formula; space group; case; theory; remark; result
InTe; P63/mmc; -1.2% biaxial strain in the (0001) plane; PBEsol+D3(BJ); without LO-TO splitting; highest-frequency Γ mode without LO–TO splitting 221 1/cm
Ni4HfSrSi4; C2/m; -; MACE-MPA-0 (machine-learned potential); -; average volume per atom 15 Å^3/atom
Al3InZn2O8; Cm; -3% equibiaxial strain in (010); PBE; -; "distance from aluminum to the furthest atom in its first coordination sphere 2.059 Å; out-of-plane strain ε_⊥ for the (010) orientation 3.217 %"
CuCo3; I4/mmm; +1.6% equibiaxial strain in (110); PBEsol; -; "average DOS within approximately ±0.2 eV of the Fermi level 1.270 states/eV per atom; mean Fermi speed 2.495 10⁵ m/s; spin polarisation near the Fermi level -74.77 %; max. atomic spin moment m_s 1.721 μ_B; average in-plane stress (tensile positive) 5.913 GPa"